First-principles data

compound & space group & method & result \\
\hline
YSi$_{4}$B$_{18}$C & C2/m & DFT-r2SCAN & effective hole mass m$_{h}$ parallel to [101] 0.62 m_0; effective mass of holes in the b direction 1.0 m_0; valence-band hole effective mass at an angle of 23° to c 1.3 m_0 \\
RbNaZrS$_{3}$ & C2/c & r2SCAN+rVV10 & effective hole mass m$_{h}$ parallel to [10$\bar{1}$] 0.69 m_0; effective hole mass m$_{h}$ parallel to [101] 1.1 m_0; effective mass of holes in the b direction 2.9 m_0 \\